orthorhombic AlBP₂ (space group Imm2, No. 44) | DFT-LDA | density of states within about 0.4 eV of the Fermi level 0.155 states/eV per atom
monoclinic PtPdTe₂S₂ (space group Pm, No. 6), chlorine replacing sulfur (next to 2 Pd and 1 Pt), 1 in every 8 substituted | rev-vdW-DF2 | density of states within about 0.4 eV of the Fermi level 0.397 states/eV per atom